Computed values

[SCAN+rVV10] ordered Sn0.3Ge0.1Si0.6 (space group Cm), neutral germanium-on-silicon antisite (site 1 of 6), relative to the pure elements, supercell of 30 atoms (remark: doubtful: it includes the strain energy of another functional's geometry): formation energy = -0.1 eV
[r²SCAN] Cd3Zn3S4Se2 (space group P-4m2), neutral vacant selenium site, relative to the pure elements, supercell of 24 atoms: formation energy = 3.0 eV
[GGA-PBEsol] La3Ti4O12 (space group Amm2), neutral O vacancy (site 4 of 5), 38-atom cell, from the pure elements: formation energy = 6.1 eV
[GGA-PBEsol] HfZrGe2O8 (space group Pm), neutral vacant oxygen site (site 6 of 8), relative to the pure elements, supercell of 24 atoms: formation energy = 4.5 eV
[r2SCAN+rVV10] CoPt2Ni (space group Pmm2), neutral vacant platinum site (next to 4 Co, 2 Ni and 6 Pt), relative to the pure elements, supercell of 32 atoms (remark: doubtful: it includes the strain energy of another functional's geometry): formation energy = 2.0 eV
[GGA-PBEsol] Li2SiO3 (space group Cmc2_1), neutral vacant oxygen site (4-fold site), relative to the pure elements, supercell of 36 atoms: formation energy = 5.7 eV
[SCAN+rVV10] GaBNP, neutral vacant gallium site in a sheet, relative to the pure elements, supercell of 32 atoms (remark: doubtful: it includes the strain energy of another functional's geometry): formation energy = 5.4 eV
[rMS-RPBEl] Sc3Ir3Ge2Si (space group P31m), neutral vacant iridium site, relative to the pure elements, supercell of 27 atoms (remark: doubtful: it includes the strain energy of another functional's geometry): formation energy = 2.8 eV
[HSE] ZrTi4NbN6 (space group P3m1), neutral vacant titanium site (site 3 of 4), relative to the pure elements, supercell of 48 atoms (remark: doubtful: it includes the strain energy of another functional's geometry): formation energy = 3.1 eV
[MS1] La2FePdO6 (space group R-3), neutral La vacancy, 30-atom cell, from the pure elements (remark: not the ground state; doubtful: it includes the strain energy of another functional's geometry): formation energy = 7.4 eV
[HSE] Y7Pt3 (space group P6_3mc), neutral vacant yttrium site (site 3 of 3), supercell of 40 atoms, under platinum-rich conditions (remark: doubtful: it includes the strain energy of another functional's geometry): formation energy = 0.3 eV
[r²SCAN] CaPd4In2Sn (space group R-3m), neutral calcium-on-indium antisite, relative to the pure elements, supercell of 32 atoms (remark: doubtful): formation energy = -0.2 eV
[LDA] SrTaIr (space group P4/nmm), neutral vacant iridium site, relative to the pure elements, supercell of 24 atoms (remark: doubtful: it includes the strain energy of another functional's geometry): formation energy = 4.3 eV
[GGA-PBEsol] MgCd5S6 (space group R3), neutral interstitial fluorine atom, relative to the pure elements, supercell of 24 atoms: formation energy = -1.6 eV
[PET-MAD-S 1.6 (machine-learned potential)] ordered Sn0.125Ge0.875 (space group Imm2), neutral vacant germanium site (site 5 of 7), supercell of 32 atoms, under germanium-rich conditions: formation energy = 1.9 eV
[GGA-PBEsol] BePbZn6S8 (space group Cm), neutral beryllium-on-zinc antisite (site 1 of 6), relative to the pure elements, supercell of 32 atoms: formation energy = -0.1 eV